DFT results

LDA run on Ga3Al4P3Sb4 (Cm, monoclinic), V_Ga[0] defect (next to 4 Sb), 42-atom cell, from the pure elements (remark: doubtful: it includes the strain energy of another functional's geometry) finished: E_f = 2.30 eV
HSEsol run on WMoSi2 (P4mm), (110) surface, 8.9 Å film finished: computed electronic band gap = 0.00 eV
r2SCAN run on anti-ReO3 copper(I) nitride, Cr_Cu defect, 4.17% Cr (remark: doubtful: the moment doesn't fit the electron count, so bands are partly filled on this k-mesh) finished: net μ_spin per cell = 4.762 μB, max. atomic spin moment ms = 3.263 μB
EAM (force field) run on Ta8Au (I4/mmm, tetragonal) finished: B0 = 177 GPa
PET-OMAD-S (machine-learned potential) run on Zr6GeSb2 (P-62m, hexagonal) (remark: without LO-TO splitting) finished: highest optical phonon frequency at Γ = 276 cm⁻¹
LDA run on SiGeS2Se2 (P2_1, monoclinic) finished: computed electronic band gap = 2.05 eV
MACE-MPA-0 (machine-learned potential) run on CaCuO2 (P4/mmm, tetragonal), Rh_Cu defect, 1 in 8 finished: energy of substitution = 0.99 eV
PBEsol run on HfNi2Cu (I4/mmm, tetragonal) finished: lowest optical phonon frequency at Γ (imaginary shown as negative) = 136.4 cm⁻¹
HSE06 run on ScZrTaO6 (P4_2nm, tetragonal), Zr_Ta[0] defect, 36-atom cell finished: computed widest DOS gap near the Fermi level EF = 4.835 eV, computed HOMO-LUMO gap = 0.000 eV
vdW-DF3-opt1 run on CoCuIn3 (P3m1, trigonal), (11-20) surface, 4.4 Å film (remark: doubtful) finished: density of states within about 0.2 eV of the Fermi energy = 0.746 states/eV per atom
PBEsol run on FeCoPt (I4mm, tetragonal), (110) surface, 7.6 Å film finished: E_vac − EF = 5.07 eV
HSE06 run on Sr2RuGa3 (P63/mmc) finished: density of states within about 0.4 eV of the Fermi energy = 0.452 states/eV per atom
MACE-MPA-0 (machine-learned potential) run on Rh3Si (I4/mcm, tetragonal) finished: B0 = 231 GPa
r2SCAN+rVV10 run on Al6BAs7 (R3m, rhombohedral), Zn_Al defect (site 2 of 6), 1 in 24 (remark: doubtful: the moment doesn't fit the electron count, so bands are partly filled on this k-mesh) finished: computed widest DOS gap near the Fermi level EF = 0.375 eV, computed HOMO-LUMO gap = 0.000 eV
PBEsol run on Ba3Ga2Ge2 (Immm, orthorhombic), Zn_Ga defect, 1 in 10 finished: density of states within about 0.4 eV of the Fermi energy = 0.503 states/eV per atom
MS0 run on Ta2W5MoN8 (P1, triclinic), V_N[0] defect (site 3 of 8), 32-atom cell finished: density of states within about 0.4 eV of the Fermi energy = 0.372 states/eV per atom
PET-OMat-S (machine-learned potential) run on LaRuNAs (P4/nmm), (100) surface, 8.1 Å film finished: γ_surf = 1.16 J/m²
PBEsol run on MnFe9Co2 (P4/mmm, tetragonal), Cu_Fe defect (site 4 of 4), 1 in 18 finished: unit cell dimension a = 3.953 angstrom, lattice constant c = 8.391 angstrom, doped-site bond distance d_avg, averaged over the 8 nearest neighbours = 2.439 angstrom, atomic volume change ΔΩ/Ω0 = 0.596 %
r2SCAN+rVV10 run on Cs4TlBi3 (Pmm2), neutral Bi vacancy (site 2 of 3), 32-atom cell, from the pure elements finished: E_f = 1.82 eV
HSE06+D3 run on V2Se3SN6Cl4 (P1, triclinic) finished: computed electronic band gap = 1.70 eV
r2SCAN run on Sc2Cu2Zn (P4/mbm, tetragonal), Ag_Zn defect, 1 in 6 finished: energy of substitution = 0.08 eV
HSE06 run on orthorhombic perovskite SZO (Pnma, orthorhombic), Bi_Sr defect, 1 in 8 (remark: doubtful: the result may have an error that comes from the set-up or the analysis) finished: max. atomic spin moment ms = 0.190 μB
LDA run on Ge2TeSSe2 (P21) (remark: doubtful: it includes the strain energy of another functional's geometry) finished: ΔE_mix vs. P21/c GeSSe and P21/c GeTeSe = 12.03 meV atom⁻¹
HSE06 run on Ti3Si2 (P4/mbm, tetragonal) finished: computed electronic band gap = 0.00 eV